First-principles data

| Formula | Space group | System | Theory | Remark | Result |
|---|---|---|---|---|---|
| ordered Hf0.5Ti2.5C2 | P3m1, trigonal | - | AM05 | doubtful: it includes the strain energy of another functional's geometry | formation energy -0.7 eV per atom |
| HfTi2Ga4 | Immm, orthorhombic | at 16 GPa | OFR2 | - | density of states within about 0.2 eV of the Fermi level 0.406 states/eV per atom |
| Ru2FeAl | Fm-3m, cubic | +0.8% biaxial strain in the (110) plane | DFT-PBEsol | not the ground state | orbital moment of the most magnetic element 0.077 μB; energy relative to the unstrained cell 2.274 meV/atom; mean in-plane stress, positive in tension 3.626 GPa |
| BaAgNiAl5 | C2/m, monoclinic | -0.75% uniaxial strain along [010] | DFT (r2SCAN) | - | density of states within about 0.4 eV of the Fermi level 0.301 states/eV per atom; energy relative to the unstrained cell 0.398 meV/atom; uniaxial stress, positive in tension -0.873 GPa |